Calculated properties

Ba<sub>2</sub>CoIr in R3m was studied in r2SCAN+rVV10, where its energy of formation equals -0.1 eV/atom.